Calculated properties

- thortveitite-type indium pyrosilicate, Te-for-In substitution (Te_In), 1 out of 10: DFT (PBEsol) ΔE_sub 4.05 eV
- GeSi11 (C222), Sn-for-Ge substitution (Sn_Ge), 1 out of 4: hybrid DFT (HSE06) ΔE_sub 0.55 eV
- Rh3Sn4 (R-3m), Ag-for-Rh substitution (Ag_Rh) (next to 2 Rh and 6 Sn), 1 out of 12: MACE-MPA-0 (machine-learned potential) ΔE_sub 0.99 eV
- W2TiSiC4 (P3m1), B-for-C substitution (B_C) (next to 4 W), 1 out of 16: SG4 (remark: doubtful: it includes the strain energy of another functional's geometry) ΔE_sub 0.48 eV
- Mg2Zn4Se3Te3 (Cm), Sb-for-Te substitution (Sb_Te) (next to 4 Zn), 1 out of 9: r2SCAN+SOC (remark: doubtful) ΔE_sub 1.65 eV
- Ta3WCu4Al4 (Cm), Ti-for-Ta substitution (Ti_Ta) (next to 7 Al, 5 Cu, 1 Ta and 3 W), 1 out of 9: MACE-MPA-0 (machine-learned potential) ΔE_sub -0.02 eV
- ordered Sn0.25Ge0.75Se2 (C2), I-for-Se substitution (I_Se) (site 4 of 4), 1 out of 24: DFT-LDA (remark: doubtful: it includes the strain energy of another functional's geometry) ΔE_sub 0.41 eV
- Pd6SnBi2 (Cm), Sb-for-Sn substitution (Sb_Sn), 1 out of 4: BEEF-vdW (remark: doubtful: it includes the strain energy of another functional's geometry) ΔE_sub 0.37 eV
- OsHCl6 (C2/m), Ir substituting for Os, 1 in 4: r2SCAN+rVV10 ΔE_sub 0.65 eV
- A15 V3Au (Pm-3n), Fe substituting for Au, 1 in 8: DFT (r2SCAN) ΔE_sub -0.08 eV
- Sc2RuAgC (P4/mmm), Si-for-C substitution (Si_C), 1 out of 6: PET-MAD-S 1.6 (machine-learned potential) ΔE_sub 3.22 eV
- A15 Mo3Pt (Pm-3n), Au substituting for Pt, 1 in 8: SCAN+rVV10 (remark: doubtful: it includes the strain energy of another functional's geometry) ΔE_sub 1.13 eV
- Sr2Rh4ZnGa3 (C222), Tl substituting for Ga (4-fold site), 1 in 9: DFT (PBEsol) ΔE_sub 1.12 eV
- Sr2Ca6Ir (Fm-3m), Zr substituting for Ca, 1 in 24: PET-OMAD-S (machine-learned potential) ΔE_sub 1.19 eV
- Zn2SiO4 (I-42d), As substituting for Zn, 1 in 8: DFT (PBEsol) ΔE_sub 3.80 eV
- titanium disilicide (P3212), Pb-for-Si substitution (Pb_Si), 1 out of 18: vdW-DF (remark: doubtful: it includes the strain energy of another functional's geometry) ΔE_sub 2.38 eV
- Hf5Ti2C7 (P-1), P-for-C substitution (P_C) (site 2 of 4), 1 out of 14: rev-vdW-DF2 (remark: doubtful: it includes the strain energy of another functional's geometry) ΔE_sub 0.94 eV
- GeSi5C5Sn (P3), N-for-C substitution (N_C) (site 2 of 3), 1 out of 30: MACE-MPA-0 (machine-learned potential) ΔE_sub -0.73 eV
- hafnium diboride (P-3m1), Sn-for-Hf substitution (Sn_Hf), 1 out of 18: DFT (PBEsol) ΔE_sub 7.03 eV
- Hf4GeC2P (P-6m2), Si-for-C substitution (Si_C), 1 out of 8: DFT-LDA (remark: doubtful: it includes the strain energy of another functional's geometry) ΔE_sub 2.65 eV
- CaPd2Au4 (I4/mmm), Zn substituting for Au, 1 in 16: DFT (r2SCAN) ΔE_sub -0.34 eV
- A15 V3Co, Ru-for-Co substitution (Ru_Co), 1 out of 8: PET-OMat-S (machine-learned potential) ΔE_sub -0.25 eV
- SnSi13 (Imm2), Ga-for-Si substitution (Ga_Si) (site 1 of 7), 1 out of 26: r2SCAN+SOC (remark: doubtful: it includes the strain energy of another functional's geometry) ΔE_sub 0.59 eV
- YPd4Al3 (R-3m), Ge substituting for Al (7-fold site), 1 in 12: DFT (r2SCAN) ΔE_sub 0.57 eV